Simulation summary

At the r2SCAN level, Be2C3 (space group No. 58) (+2.4% uniaxial strain along [010]) shows a static ε_r of 13.7.
At the r²SCAN+SOC level, TaMo4 (space group I4/m) (+1.2% biaxial strain in the (001) plane) shows an electronic DOS in a window of about ±0.2 eV centered on the Fermi energy of 0.453 states/eV per atom, an elastic strain energy of 7.253 meV per atom and a mean in-plane stress σ_∥ (positive = tensile) of 5.945 GPa.
According to r2SCAN, RhPdCuAl (space group No. 216) has a volume per atom of 13.2 A^3/atom.
At the HSE06 level, HfTi2Li3 (space group P4/mmm) shows a frequency of the lowest Γ-point optical mode (negative values denote imaginary frequencies) of 86.19 1/cm.
According to r2SCAN, BaSrO4 (space group Cmmm) (+1% biaxial strain in the (100) plane, other dimensions held) has an average nearest-neighbor distance ⟨d_NN⟩ of 1.883 angstrom, a min. Sr–1NN distance of 2.668 angstrom and a d_max from Sr to its first coordination shell of 2.739 angstrom.
At the PBEsol level, ordered CuIn0.5Ga0.5Te2 (space group No. 82) (at 8 GPa) (remark: without LO-TO splitting) shows a maximum zone-center phonon frequency (no LO-TO splitting) of 240 1/cm.
According to MS2, MgTiGa2 (space group No. 123) has a volume per atom of 16.2 A^3/atom.
At the r2SCAN level, RbBa2TaO5 (space group Immm) shows a volume per atom of 17.8 A^3/atom.
At the PBEsol level, LiBeN (space group No. 14) (remark: without LO-TO splitting) shows a maximum zone-center phonon frequency (no LO-TO splitting) of 1022 1/cm.
According to PET-OMat-S (machine-learned potential), TaTi2SiC4 (space group No. 156) has a volume per atom of 12.9 A^3/atom.
At the LDA level, Ge6SSe4Te (space group No. 156) shows a calculated minimum vertical band gap of 0.348 eV.
At the SCAN level, B2 CoGa (space group Pm-3m) (at 3 GPa) shows an electronic DOS in a window of about ±0.2 eV centered on the Fermi energy of 0.578 states/eV per atom and an average Fermi velocity of 2.601 10⁵ m/s.
At the r2SCAN level, NbNi (space group No. 123) (on the lattice of NbPt) shows an average nearest-neighbor distance ⟨d_NN⟩ of 2.804 angstrom and a ⟨d_NN⟩ (Ni site, 12-fold coordination) of 2.838 angstrom.
According to MACE-MPA-0+D3(BJ) (machine-learned potential), BaZnPH (space group No. 156) has a B_0 of 58 GPa.
According to PBEsol, RbK2F3 (space group Immm) (remark: without LO-TO splitting) has a maximum zone-center phonon frequency (no LO-TO splitting) of 305 1/cm.
At the HISS level, Sc2GeSe (space group No. 166) (remark: without LO-TO splitting) shows a maximum zone-center phonon frequency (no LO-TO splitting) of 277 1/cm.
At the PET-OMat-S (machine-learned potential) level, Sc4PN3 (space group No. 221) shows a Debye temperature (elastic) of 700.8 K.
According to r²SCAN-L, Mo2IrRh (space group No. 123) (+0.8% biaxial strain in the (001) plane) has a calculated electronic band gap of 0.00 eV.
According to PBEsol, calcium monoselenide (space group No. 216) has a mean electronic dielectric constant ε_∞ of 3.983, a long-wavelength index of refraction (isotropic average) of 1.996 and an extraordinary minus ordinary refractive index of 0.000. When CaSe (B1, Fm-3m) is measured, the refractive index is 2.274 (at 589 nm). When CaSe (rock-salt, Fm-3m) is measured, the electronic permittivity is 5.04.
At the r2SCAN level, InAl3BiAs3 (space group No. 6) shows a frequency of the lowest Γ-point optical mode (negative values denote imaginary frequencies) of 41.99 1/cm.
At the r2SCAN level, Mn2CoAl (space group No. 216) (+1% uniaxial strain along [001]) shows a frequency of the lowest Γ-point optical mode (negative values denote imaginary frequencies) of 168.8 1/cm.
According to PBEsol, Zr4Ru (space group No. 87) has an electronic DOS in a window of about ±0.2 eV centered on the Fermi energy of 1.083 states/eV per atom, a G_H of 48.80 GPa, a Young's modulus E in the Hill approximation of 128.9 GPa, an elastic constant C11 of 177.6 GPa, an elastic constant C12 of 93.94 GPa and an elastic constant C13 of 80.92 GPa.
At the PBEsol level, Hg2BeSSe2 (space group No. 156) shows a volume per atom of 23.4 A^3/atom.
According to LDA, Co3Al2Si (space group P4/mmm) has an electronic DOS in a window of about ±0.2 eV centered on the Fermi energy of 0.679 states/eV per atom, a spin polarization near the Fermi level of 5.99 % and a largest atomic spin magnetic moment of 0.347 μ_B.